Rh5Sc3B2 (P4/mbm), r2SCAN-optimized geometry; LAK; average Fermi velocity 4.76 ×10⁵ m/s
P21/c monoclinic phase of Hf0.5Zr0.5O2 with Sc dopants at 12.5% of cation sites and charge-neutralizing O vacancies at 3.12% of sites, εxx = εyy = +2% referred to the polar phase's (111) plane, this phase's own lowest-energy orientation, one SQS realization, Hf14Zr14Sc4O62; r²SCAN+rVV10; ⟨Z*⟩ of Sc 3.89 e; ⟨Z*⟩ of Hf 5.14 e; ⟨Z*⟩ of Zr 5.21 e; ⟨Z*⟩ of O -2.59 e
amorphous InGaZnO4, Ga atom (neighbours O at 1.81, 1.83, 1.89 and 1.89 Å; nearest metal In at 2.98 Å; 2.45 Å from the defect) at an O vacancy (charge +2; the missing O was bonded to 2 In and 1 Zn; nearest metals In at 2.2 Å, Ga at 2.4 Å, Zn at 2.7 Å, Ga at 3.0 Å and In at 3.0 Å); LAK ΔSCF on r²SCAN geometries (remark: not checked against measurements; a learned potential made the glass; without the cell's charged background, about 0.2 eV higher per unit of positive charge); Ga 2p core-level shift (CLS) from the mean Ga binding energy in the pristine film -0.06 eV
SiI4 on Ru(0001) with every fcc hollow filled by H, coverage 0.99 per nm², reacted: split into SiI3 (on Ru) and I (on Ru), 1 I-Si bond opened; vdW-DF2 (remark: not checked against measurements; other products may be lower); E_ads for reactive adsorption from the gas phase (negative if exothermic) -0.21 eV
step Ni(c-CCHCHCHCH)(CH2CHCH2)(ad) → Ni(CH2CHCH2)(ad) + c-CCHCHCHCH(ad) at the Al/Ni-terminated (110) face of NiAl; optB88-vdW//rev-vdW-DF2 (remark: the same calculation in rev-vdW-DF2 missed its lab check); activation energy from the adsorbed reactant 0.62 eV
amorphous In-Ga-Zn-O (In:Ga:Zn = 1:1:4), H atom (of a hydroxyl; nearest O at 1.004 and 1.61 Å; its O has In at 2.27 Å (which has 6 O), In at 2.32 Å (6 O), In at 2.44 Å (5 O)) at interstitial H (charge -1; as a hydroxyl; nearest metals Ga at 2.5 Å, In at 2.5 Å, In at 2.6 Å, In at 2.7 Å and Zn at 2.8 Å); LAK on r²SCAN geometries (remark: such values missed their lab check, which had only other elements; a learned potential made the glass; it may ionize in a larger cell; metals trap two of the electrons, and in HSE06 such forms are almost never as stable as charge +1; includes a lasting rearrangement of the glass); ²H quadrupolar coupling constant (C_Q) 0.176 MHz; EFG asymmetry parameter η 0.10
amorphous indium zinc oxide with an atomic In:Zn ratio of 1:3, O atom (neighbours Zn at 1.89 Å (which has 4 O), Zn at 1.94 Å (4 O), Zn at 1.98 Å (4 O), Zn at 2.08 Å (4 O)), melt-quench model no. 2, without defects, 1 eV smearing, energy calibration from the experimental ZnO peak position; r²SCAN with half a core hole (remark: not checked against measurements; a learned potential made the glass); σ_peak (O K-edge absorption, 1st of 3 peaks) 1.12 Mb; O K-edge absorption cross section at the 2nd of 3 peaks 1.25 Mb; peak absorption cross section σ_peak at the oxygen K edge (3rd peak out of 3) 0.58 Mb
Ge(100)-(2×1)-H phase with all dimers doubly occupied as H–Ge–Ge–H, band of the rock of CH3 bonded to N (the 2nd highest in wavenumber of 3 such; 3 modes per cell) at the reacting site after the step Ge-H* + Hf(NMe2)4 → Ge-Hf(NMe2)3* + HNMe2, simulation cell of 1.3 nm²; rev-vdW-DF2 (remark: not checked against measurements; the product may have lower forms); IR intensity per cell with the field normal to the surface 6.3 km/mol
L21 AlHfPd2, r2SCAN-optimized geometry; DFT-PBEsol (remark: the lattice has imaginary phonons at 295 K in one or more functionals); average Fermi velocity 5.14 ×10⁵ m/s
clean Mo(110) surface, reaction [C5H13O2Si]* + Mo(CO)6 → [C5H13O2Si]Mo(CO)5* + CO at a full inhibitor layer of trimethoxy(propyl)silane (bound by Si(nPr)(OMe)3 → SiC5H13O2* + CH2O* + ½ H2; 2.0 per nm²), 10 Pa gas pressure, 1.54 nm² cell; transition-state theory on rev-vdW-DF2//r²SCAN+rVV10 (remark: not checked against measurements; from a constrained structure, not a true saddle; the top may be a constrained point on the way into the layer; with estimated vibrations); log10(r_net / s⁻¹) per site at 150 °C, competing reactions neglected -7.9; log10(r_net / s⁻¹) per site at 250 °C, competing reactions neglected -7.0; log10(r_net / s⁻¹) per site at 350 °C, competing reactions neglected -6.3
the gas-phase dissociation OAc⁻ → CH3CO⁻ + O, parent molecule: the neutral radical of the acetato ligand; ωB97M-V//ωB97X-D3(BJ) (remark: not checked against measurements); reaction energy for dissociation at 0 K 7.21 eV
gas-phase reaction HfCpCl3 + Si(NH2)4 → Hf(NHSi(NH2)3)CpCl2 + HCl, second reactant: a molecular model of an amino group; surface modeled: silicon nitride; PBE0-D3(BJ)//ωB97X-D3(BJ) (remark: not checked against measurements; the pair has a much lower bound form, so the molecule may stay on the site instead; the new group bends back onto the metal, which a surface may not allow); heat of reaction ΔH at 298 K 23.6 kJ mol⁻¹